Ho3W2B10 (No. 191) by PBE => theoretical density 10.40 g/cm3, decomposition energy ΔE_d (compound minus competing phases) 89 meV/atom, electronic density of states at the Fermi level N(E_F) 0.21 per eV per atom
TiF4 (No. 141), NSP calculation by r2SCAN+rVV10 => theoretical density 4.05 g/cm3, cohesive energy per atom 5.26 eV atom⁻¹; vs observed: TiF4 (Pnma): density 2.8 g/cm³ (298 K), cohesive energy 5.06 eV per atom (heats of formation)